Q: What does rev-vdW-DF2 give for the band of the umbrella of CH3 bonded to C (one mode per cell) at the reacting site after the step O-H* + Si(nPr)Cl3 → O-Si(nPr)Cl2* + HCl on α-cristobalite SiO2(101) with 4.9 single silanols per nm² (1.6 nm² cell) (remark: such values missed their lab check in r2SCAN+rVV10; the product may have lower forms)?
A: The harmonic frequency ω is 1359 1/cm.

Task: estimate the ωB97X-D3(BJ) result for gaseous VF3 (name: vanadium trifluoride).
Answer: mode 1 harmonic frequency (6 modes sorted low to high) 117 1/cm, mode 2 harmonic frequency (6 modes sorted low to high) 146 1/cm, mode 3 harmonic frequency (6 modes sorted low to high) 190 1/cm, mode 4 harmonic frequency (6 modes sorted low to high) 675 1/cm, mode 5 harmonic frequency (6 modes sorted low to high) 679 1/cm and mode 6 harmonic frequency (6 modes sorted low to high) 786 1/cm

Task: estimate the ωB97X-D3(BJ) result for gaseous GaF2I⁻ (doublet, anion of: difluoroiodogallium).
Answer: mode 1 harmonic frequency (6 modes sorted low to high) 102 1/cm, mode 2 harmonic frequency (6 modes sorted low to high) 126 1/cm, mode 3 harmonic frequency (6 modes sorted low to high) 198 1/cm, mode 4 harmonic frequency (6 modes sorted low to high) 213 1/cm, mode 5 harmonic frequency (6 modes sorted low to high) 564 1/cm and mode 6 harmonic frequency (6 modes sorted low to high) 570 1/cm

Task: estimate the PBEsol at r2SCAN's lattice result for a complex of a Si atom occupying a Ga lattice site and a Li atom occupying a Zn lattice site in Ga1 In1 O4 Zn1 (P2/m, no. 10) (Ga and Zn ordered in rows, charge 0, C1 symmetry, local vibrational mode: the 2nd highest of 4) (remark: its lab check passed, but had no case like this).
Answer: harmonic frequency ω 837 1/cm

Task: estimate the RPBE at r2SCAN's lattice result for a complex of interstitial N and Se at a substitutional site in diamond cubic Si (charge +1, Cs symmetry, local vibrational mode: the 3rd highest of 3, mostly of atoms other than the defect's N).
Answer: ω_harm (64-site cell, 1 k-point) 583 1/cm

Task: estimate the RPBE at r2SCAN's lattice result for interstitial H in β-Ga2O3 (C2/m) (charge +1, Cs symmetry, local vibrational mode: the 2nd highest of 3, a bend or wag of H across its bond to O).
Answer: harmonic frequency ω 1376 1/cm

Task: estimate the r2SCAN+rVV10 result for a gain peak (mostly the Si-H stretch of SiH3 bonded to C; the higher in wavenumber of 2 such) in the infrared difference spectrum (after less before, reacting groups only, field normal to the surface, 20 cm-1 line width) of the step SiH4(g) → SiH3* + H* (at two bonded surface atoms (bare Si and bare C)) on 4H-SiC(11-20) with adsorbed H covering the rest of the surface (1.1 nm² cell) (remark: the product may have lower forms).
Answer: harmonic frequency ω 2275 1/cm

Task: estimate the r2SCAN+rVV10 result for the band of the rock of NH2 bonded to two Si (one mode per cell) at the reacting site after the step N-H* + MoCl5 → N-MoCl4* + HCl on β-Si3N4(0001) surface terminated with 6.0 NH2 and 6.0 NH per nm² (1.5 nm² cell) (remark: such values missed their lab check in r2SCAN+rVV10; the product may have lower forms; less sure, as it couples to atoms that were held).
Answer: harmonic frequency ω 754 1/cm

Task: estimate the r2SCAN+rVV10 result for the band of the wag of SiH2 bonded to Ge and Si (one mode per cell) at the reacting site after the step Si2H6(g) → Si2H5* + H* (at two bonded surface atoms (bare Ge and bare Ge)) on H/Ge(110) (H-capped everywhere but the reacting site) (1.4 nm² cell) (remark: the product may have lower forms).
Answer: harmonic frequency ω 717 1/cm and harmonic wavenumber after deuteration (H → D) 545 1/cm

Task: estimate the RPBE at r2SCAN's lattice result for a complex of a Ti atom occupying a Zr lattice site and a Si atom occupying a Zr lattice site in baddeleyite (ZrO2) (charge 0, C1 symmetry, local vibrational mode: the 2nd highest of 3, mainly a stretch of O-Si) (remark: its lab check passed, but had no case like this; the structure may be metastable in r2SCAN).
Answer: harmonic frequency ω 854 1/cm

Task: estimate the DFT (r2SCAN) result for a complex of a N atom occupying an O lattice site and a N atom occupying an O lattice site in cuprite (Cu2O) (charge -1, D2d symmetry, local vibrational mode: the highest of 3, 2-fold degenerate) (remark: its lab check passed, but had no case like this; a nearby empty level may soften the modes too much).
Answer: harmonic frequency ω 705 1/cm and harmonic vibrational wavenumber after double ¹⁴N → ¹⁵N substitution of the defect's two N atoms 687 1/cm

Q: What does RPBE at r2SCAN's lattice give for a complex of interstitial H and a Zn atom occupying a Ga lattice site in hexagonal GaN (charge 0, C3v symmetry, local vibrational mode: the highest of 3, mainly a stretch of N-H)?
A: The harmonic frequency ω is 3474 1/cm.

Q: What does ωB97X-D3(BJ) give for gaseous GeF2 (name: difluorogermylene)?
A: The mode 1 harmonic frequency (3 modes sorted low to high) is 264 1/cm, the mode 2 harmonic frequency (3 modes sorted low to high) is 671 1/cm and the mode 3 harmonic frequency (3 modes sorted low to high) is 699 1/cm.

Q: What does HSE06-D3(BJ) give for the band of the rock of NH2 bonded to Al (mixed with the Al-N stretch of NH2 bonded to Al; motion of the slab's own bonds; 7 modes per cell) at the reacting site before the step N-H* + HfCl4 → N-HfCl3* + HCl on AlN(10-10) with all Al on-top sites singly occupied by NH2 and all N on-top sites by H (0.9 nm² cell)?
A: The intensity-weighted band centre (harmonic) is 746 1/cm.

Task: estimate the r2SCAN+rVV10 result for the band of the O-H stretch of OH bonded to three Zn (2 modes per cell) at the reacting site before the step O-H* + SiMe3(NMe2) → O-SiMe3* + HNMe2 on hydroxylated wurtzite ZnO(0001), with 5.6 bridging OH per nm² (1.1 nm² cell) (remark: such values missed their lab check in r2SCAN+rVV10; the slab has an unscreened polarization field).
Answer: intensity-weighted band centre (harmonic) 3799 1/cm, ν_anh (Morse estimate) 3608 1/cm and harmonic wavenumber after deuteration (H → D) 2766 1/cm

Task: estimate the ωB97X-D3(BJ) result for gaseous WI3 (name: tungsten triiodide).
Answer: mode 1 harmonic frequency (6 modes sorted low to high) 36 1/cm, mode 2 harmonic frequency (6 modes sorted low to high) 46 1/cm, mode 3 harmonic frequency (6 modes sorted low to high) 47 1/cm, mode 4 harmonic frequency (6 modes sorted low to high) 188 1/cm, mode 5 harmonic frequency (6 modes sorted low to high) 257 1/cm and mode 6 harmonic frequency (6 modes sorted low to high) 257 1/cm

Task: estimate the HSE06 at r2SCAN's lattice result for a B atom occupying a Hf lattice site in baddeleyite-type HfO2 (charge 0, C1 symmetry, local vibrational mode: the highest of 3, mainly a stretch of O-B) (remark: its lab check passed, but had no case like this).
Answer: harmonic frequency ω 1311 1/cm

Q: What does ωB97X-D3(BJ) give for gaseous B(O)H (name: hydridooxoboron)?
A: The mode 1 harmonic frequency (4 modes sorted low to high) is 789 1/cm, the mode 2 harmonic frequency (4 modes sorted low to high) is 790 1/cm, the mode 3 harmonic frequency (4 modes sorted low to high) is 1886 1/cm and the mode 4 harmonic frequency (4 modes sorted low to high) is 2899 1/cm.

Q: What does r2SCAN+rVV10 give for the band of the O-H stretch of OH bonded to two Al (the lower in wavenumber of 2 such; 4 modes per cell) at the reacting site before the step O-H* + HfI4 → O-HfI3* + HI on hydroxylated α-Al2O3(0001) surface with 15.3 bridging OH groups per nm² (1.4 nm² cell) (remark: such values missed their lab check in r2SCAN+rVV10)?
A: The intensity-weighted band centre (harmonic) is 3806 1/cm, the ν_anh (Morse estimate) is 3619 1/cm and the harmonic wavenumber after deuteration (H → D) is 2769 1/cm.

Q: What does HSE06 at r2SCAN's lattice give for interstitial N in bixbyite In2O3 (Ia-3, no. 206) (charge +3, C2 symmetry, local vibrational mode: the highest of 3) (remark: its lab check passed, but had no case like this)?
A: The harmonic frequency ω is 1385 1/cm.

Q: What does RPBE at r2SCAN's lattice give for interstitial O in diamond (C) (charge 0, C2 symmetry, local vibrational mode: the highest of 2 found about its light atoms, an asymmetric C-O-C stretch)?
A: The harmonic frequency ω is 1901 1/cm.

Q: What does DFT (r2SCAN) give for Ta on Hf's site next to interstitial H in HfZrO4 (Pc) (polar orthorhombic phase, Hf and Zr in alternate (001) planes, charge 0, C1 symmetry, local vibrational mode: the 3rd highest of 3)?
A: The harmonic frequency ω is 1195 1/cm and the harmonic frequency with the defect's H replaced by D is 879 1/cm.

Q: What does ωB97X-D3(BJ) give for gaseous RhH2Cl (name: chlorodihydridorhodium) (remark: a species has a lower, rearranged form)?
A: The mode 1 harmonic frequency (6 modes sorted low to high) is 424 1/cm, the mode 2 harmonic frequency (6 modes sorted low to high) is 567 1/cm, the mode 3 harmonic frequency (6 modes sorted low to high) is 576 1/cm, the mode 4 harmonic frequency (6 modes sorted low to high) is 740 1/cm, the mode 5 harmonic frequency (6 modes sorted low to high) is 2325 1/cm and the mode 6 harmonic frequency (6 modes sorted low to high) is 2375 1/cm.

Q: What does RPBE at r2SCAN's lattice give for O on As's site next to interstitial H in zinc-blende AlAs (F-43m) (charge 0, Cs symmetry, local vibrational mode: the 2nd highest of 10 found about its light atoms, a bend or wag of H across its bonds to Al and Al) (remark: further local modes may be missing)?
A: The ω_harm (64-site cell, 1 k-point) is 741 1/cm.

Task: estimate the ωB97X-D3(BJ) result for gaseous ReO2F⁺ (doublet, cation of: fluorodioxorhenium).
Answer: mode 1 harmonic frequency (6 modes sorted low to high) 160 1/cm, mode 2 harmonic frequency (6 modes sorted low to high) 231 1/cm, mode 3 harmonic frequency (6 modes sorted low to high) 375 1/cm, mode 4 harmonic frequency (6 modes sorted low to high) 792 1/cm, mode 5 harmonic frequency (6 modes sorted low to high) 1105 1/cm and mode 6 harmonic frequency (6 modes sorted low to high) 1160 1/cm